Computed values

## SiO2 on fully strained Si0.75Ge0.25(110) (a_∥ = a_Si), Si dangling bond (backed by three Si, a centre of the Pb family) near the interface, 0.9 Å into the Si0.75Ge0.25 from interface 1, total charge 0, reaction: Si• + HF → Si-F + H
DFT-r2SCAN results
remark: one path at one site in one model; the released atom ends up bonded, not free; not checked against measurements
IS energy referenced to the separated reactants, neutral dangling bond and gas-phase HF: -0.08 eV
ΔE_TS vs. DB⁰ + HF(g): 0.95 eV
E_FS relative to neutral DB + HF(g): -0.25 eV
ΔE of reaction, isolated reactants to isolated products: 0.26 eV